Simulation summary

Compound; Space group; System; Theory; V/N [Å³ per atom]
SiGe; R-3m; +1% uniaxial strain along [0001]; PET-OMAD-S (machine-learned potential); 21.4
W2Mo5N7; P-6m2; -1.5% biaxial strain in the (0001) plane; PBE; 10.1